Computed values

AlN(0001) with every outermost Al atom capped, 75% by NH₂ and 25% by NH₃, reaction Ru(acac)2(CO)2 → Ru(acac)2(CO)* + CO (Ru(acac)2(CO)2 = bis(acetylacetonato)dicarbonylruthenium), supercell area 1.00 nm², p_gas = 10 Pa / transition-state theory on r2SCAN+rVV10 (remark: this method missed its lab check on sticking probabilities; crowded by its periodic images; the polar slab has an unscreened field; with estimated vibrations) / log10 of the first-order pre-exponential factor for reaction of the adsorbed species in s⁻¹ at 250 °C 11.1 / log10 k_fwd (k_fwd in s⁻¹, adsorbed reactant) at 250 °C -9.7
fragmentation of a C6 chain adsorbed on Mo(110) into 2 surface-bound CCC species, chain-C6: a chain of bare carbon atoms / rev-vdW-DF2 (remark: not checked against measurements) / reaction energy with each species adsorbed separately -0.11 eV
(310) twin grain boundary in monoclinic HfO₂ / DFT-r2SCAN (remark: a lower structure may exist) / maximum interstitial hole radius (hole center to nearest nucleus) 2.34 Å
gas-phase dissociative electron attachment e⁻ + HfCl(OMe) → HfCl + OCH3⁻ / PBE0-D3(BJ)//ωB97X-D3(BJ) (remark: not checked against measurements; the spin-orbit correction may lower a closed shell slightly too much) / thermochemical onset at 0 K 3.78 eV
O vacancy in the vicinity of the a-InGaZnO₄/a-SiO₂ interface, 5.3 Å deep in the a-InGaZnO₄ layer measured from interface 2, bonded to 2 In and 2 Zn / HISS (remark: one site in one model; one charge is only metastable; the glass itself may hold the carrier; not converged with the cell's size; a lower structure may be missing; the same calculation in HSE06 missed its lab check) / (+2/0) charge transition level above the a-InGaZnO₄ VBM 3.75 eV
appearance of Cl⁺ from gaseous SnCl(OH)₂ under electron impact (co-products: Sn(OH)₂ + 2 e⁻) / r2SCAN-D4//ωB97X-D3(BJ) (remark: not checked against measurements) / thermochemical onset at 0 K 15.05 eV
N₂(ads) on IrAl(110) with Al/Ir termination / rev-vdW-DF2 / change in zero-point vibrational energy (ZPVE) upon adsorption 0.07 eV / net QTAIM charge on the adsorbate -0.23 e / ΔWF on adsorption, 1.02 nm² per adsorbate 0.01 eV / highest harmonic vibrational frequency of the adsorbate 2147 cm^-1
O vacancy in the vicinity of the a-SiO₂/a-HfO₂ interface, 1.5 Å into the amorphous SiO2 from interface 1, total charge 0, reaction: the O vacancy + H2 → 2 H on its cations / HSE06 + transition-state theory with a kT/h prefactor (remark: one path at one site in one model; the H2 is bound to the site; not checked against measurements) / common logarithm of the zero-point-corrected back-reaction rate in s⁻¹ at 125 °C 3.6 / common logarithm of the zero-point-corrected back-reaction rate in s⁻¹ at 400 °C 7.6
neutral Ga atom interacting with a neutral W atom in vacuum, lowest state found, E(AB) − E(A) − E(B) / scalar-relativistic PBE0 (remark: not checked against measurements) / interaction energy at a separation of 0.35 Å 7989.8 eV / interaction energy at a separation of 0.4 Å 5399.4 eV / interaction energy at a separation of 0.45 Å 3783.2 eV / interaction energy at a separation of 0.5 Å 2718.9 eV / interaction energy at a separation of 0.6 Å 1443.7 eV / interaction energy at a separation of 0.7 Å 786.4 eV
clean C54-TiSi₂(001), C atom (bonded to H and 2 C; one of 4 alike) of intact adsorbed CoCp2, coverage = 0.64/nm2 / RPBE ΔSCF on r2SCAN+rVV10 geometries (remark: its lab check passed, but had no case like this; the thin slab distorts; the surface is metastable, as it has a lower form; partly dissociated, with a bond stretched by over 18%; a charge-transfer final state, so the main line may lie higher) / E_B(C 1s) (E_F = 0, calibrated to one experimental line) 283.71 eV
amorphous In-Ga-Zn oxide (In:Ga:Zn = 3:1:1), Ga atom (neighbours O at 1.86, 1.90, 1.97 and 2.03 Å; H at 1.67 Å; nearest metal Zn at 2.94 Å; 1.67 Å from the defect) at an O vacancy holding two H (charge +2; as one H on metal and a hydroxyl; the missing O was bonded to 3 In and 1 Ga; nearest metals Ga at 1.7 Å, In at 2.3 Å, In at 2.6 Å, In at 2.9 Å and In at 3.3 Å) / DFT-r2SCAN (remark: such values missed their lab check; a learned potential made the glass) / ⁷¹Ga NMR quadrupolar coupling parameter C_Q -7.9 MHz / η (EFG) 0.19
bare (110) face of tungsten, reaction Mo(NtBu)2(NMe2)2 → C12H29MoN4* + H* (by C-H scission; Mo(NtBu)2(NMe2)2 = bis(tert-butylimido)bis(dimethylamido)molybdenum), 1.48 nm² surface unit cell / r2SCAN+rVV10 / Bader net atomic charge of the reacting C at the saddle point 0.16 e / Bader net atomic charge of the reacting H at the saddle point -0.23 e
monoclinic HZO (Pc, #7), Cu substituting for Hf, total magnetization (μB): 3 for q = +2, 4 for q = +1, metastable minimum for q = +2 / DD-r2SCAN (remark: the same atoms are lower as another defect; may be a broken-symmetry spin state; one charge is never the lowest (negative U); the spin is unsure) / ΔQ (+2/+1) 3.31 amu^½ Å / maximum atomic displacement between charge states +2 and +1 0.17 Å
amorphous In2O3, In atom (bonded to 5 O; 3.61 Å from the defect) at an O vacancy (charge +2; the missing O was bonded to 4 In; nearest metals In at 2.3 Å, In at 2.5 Å, In at 2.5 Å, In at 2.6 Å and In at 3.1 Å) / DFT-r2SCAN (remark: such values missed their lab check, which had only other elements; a learned potential made the glass) / quadrupole coupling constant C_Q of ¹¹⁵In -215 MHz / η (EFG) 0.41
cubic zinc-blende GaN with 50% of the cations substituted by Lu, zero stress, one Ga₂₄Lu₂₄N₄₈ special quasirandom structure (SQS) / HSE06 on r2SCAN+rVV10 geometries (remark: not checked against measurements) / valence-band maximum relative to that of the wurtzite phase, aligned at the anions -0.08 eV / E_CBM − E_CBM(wurtzite), aligned at the anions -0.19 eV
the gas-phase reaction MgCp(NEt2) → MgCp + NEt2 / ωB97M-V//PBE0-D3(BJ) (remark: not checked against measurements) / bond dissociation enthalpy at 298 K 301.9 kJ/mol / ΔG_rxn at 298 K and 1 bar 254 kJ/mol / ΔG_rxn at 500 K and 1 bar 219 kJ/mol / ΔG_rxn at 700 K and 1 bar 184 kJ/mol